compound; symmetry; case; functional; remark; result
Mg3Zn3SSe5; Cm, no. 8; 2/2 SL; DFT-r2SCAN; -; "mean interatomic distance between zinc and its 4 nearest neighbouring atoms 2.462 Å; mean interatomic distance between magnesium and its 4 nearest neighbouring atoms 2.524 Å"
MgCdGe2As4; I-4, no. 82; 1/1 SL; DFT-r2SCAN; -; directionally averaged hole effective mass (harmonic mean) 0.136 m_0
V3Mn3Sn2; P-6m2; -; PET-OMat-S (machine-learned potential); -; volume 14.5 Å³ per atom
GaBNAs; P3m1, no. 156; -; DFT-PBE; -; calculated bandgap 0.00 eV
InSe; -; atomically thin sheet, 180°-twisted bilayer, Se-on-Se stacking; PBE+D3(BJ); -; CBM depth below vacuum 4.51 eV
HfSSe; -; atomically thin sheet, bilayer, parallel stacking, S over S; rSCAN; doubtful; valence band maximum below the vacuum level 6.10 eV
SrNaInHg; P4/nmm, no. 129; 1/1 SL; DFT-PBE; -; ΔE_f -0.32 eV per atom
Cs2HgPbF6; P4/mmm, no. 123; 1/1 SL; DFT-PBE; -; electron effective mass 0.51 m_0
Ba2Sb; I4/mmm, no. 139; -; DFT-PBEsol; -; near-Fermi-level density of states (DOS, window half-width ≈ 0.4 eV) 0.731 states/eV per atom
BeBrCl; Pccm, no. 49; 2/2 SL; PBE+D3(BJ); -; volume 24.3 Å³ per atom
SnMgSiGeN4; Pm; 2 + 2 superlattice; DFT-PBEsol; -; volume 12.6 Å³ per atom
TiMo2RuCN; Imm2, no. 44; 1/1 SL; DFT-r2SCAN; -; near-Fermi-level density of states (DOS, window half-width ≈ 0.4 eV) 0.513 states/eV per atom